According to r2SCAN+D3(BJ), S-site Br (site 3 of 3) in MoWS3Se (space group Pmc21) (1 in every 12 substituted) has a substitution energy E_sub of 1.67 eV.